Calculated properties

isolated indium adatom on an unsupported 2H-MoS₂ monolayer / DFT-HSE06 (remark: depends on the cell's size; not checked against measurements) / binding energy of the free neutral atom to the sheet (positive if bound): 1.08 eV
isolated fluorine adatom on an unsupported 2H-WS₂ monolayer / rev-vdW-DF2 (remark: not checked against measurements) / binding energy of the free neutral atom to the sheet (positive if bound): 1.67 eV
S adatom on free-standing phosphorene / r2SCAN+rVV10 (remark: not checked against measurements) / binding energy of the free neutral atom to the sheet (positive if bound): 3.08 eV
isolated oxygen adatom on an unsupported 2H-MoTe₂ monolayer / r2SCAN+rVV10 (remark: the same atoms are lower as another defect; not checked against measurements) / binding energy of the free neutral atom to the sheet (positive if bound): 2.75 eV
Sb adatom on a freestanding GaS monolayer / DFT-HSE06 (remark: not checked against measurements) / binding energy of the free neutral atom to the sheet (positive if bound): 0.02 eV
free-standing 2H-MoSe₂ monolayer with an Fe interstitial inside the layer / DFT-HSE06 (remark: the same atoms are lower as another defect; not checked against measurements) / binding energy of the free neutral atom to the sheet (positive if bound): -0.18 eV
an adatom of Ti on the S face on free-standing monolayer MoSSe (Janus 2H) / DFT-HSE06 (remark: not checked against measurements) / binding energy of the free neutral atom to the sheet (positive if bound): 2.48 eV
isolated chlorine adatom on an unsupported 2H-WSe₂ monolayer / r2SCAN+rVV10 (remark: not checked against measurements) / binding energy of the free neutral atom to the sheet (positive if bound): 0.98 eV